Calculated properties

| Compound | Symmetry | Case | Functional | Mean density of states in a window of roughly ±0.2 eV centred on EF [states/eV per atom] |
|---|---|---|---|---|
| Sn3Ge6Si | R3m | - | LDA | 0.063 |
| WZnAl2 | I-4m2 | at 5 GPa | rMS-RPBEl | 0.131 |